Simulation summary

bare wurtzite ZnO(10-10) surface, surface Zn atom (bonded to 3 O, and to F of the adsorbate; level with the adsorbate-free surface's top heavy atom; Zn-O 1.89 to 2.02 Å, Zn-adsorbate F 2.07 Å) beside reacted HF (split into F (on Zn) and H (on O)), coverage 0.75 per nm² | r2SCAN ΔSCF on r2SCAN+rVV10 geometries (remark: its lab check passed, but had no case like this; other products may be lower) | Zn 2p3/2 chemical shift referenced to the substrate's own Zn 2p3/2 line: 0.29 eV | initial-state part of BE(Zn 2p3/2) − BE(substrate Zn 2p3/2): -0.07 eV | Zn 2p3/2 XPS shift due to final-state effects, measured from the substrate's own peak: 0.36 eV